[HSE06-D3(BJ)//r2SCAN+rVV10 with a CCSD(T) cluster correction] H-terminated Si(100)-(2×1), one H per dimer atom, etch step H2O2(g) → H2O (near the surface, with no covalent bond to it) + O (on the site's own Si and its neighbour Si), with the surface's Si-Si (the named bond) parted (the first reaction of H2O2 near the Si-Si dimer bond of (*O)(*Si)(*SiH)SiH; O inserted in one of its back bonds), 1.18 nm² surface cell (remark: r2SCAN+rVV10 missed its lab check on barriers; another bond may react more easily): activation energy from the adsorbed state = 0.93 eV, ΔE_TS (relative to the separated reactants) = 0.61 eV, reverse activation energy = 6.57 eV, overall activation barrier (maximum energy increase from any state to a subsequent one) = 0.93 eV
[RPBE//r2SCAN+rVV10] amorphous SiO2 with an OH coverage of 4.1 nm⁻², etch step (*O)2SiF2 + HF(g) → (*O)SiF3 + *OH (HF breaking the Si-O back bond; once the site has reacted with 1 HF), Si site with initial d(Si–F) = 1.57, 1.57 Å and d(Si–O) = 1.61, 1.61 Å, 1.45 nm² supercell (remark: r2SCAN+rVV10 missed its lab check on barriers; one patch of a glass that a learned potential made; one site of one small amorphous model; the surface is metastable, as it has a lower form): activation energy from the adsorbed state = 1.47 eV, ΔE_TS (relative to the separated reactants) = 1.14 eV, reverse activation energy = 1.51 eV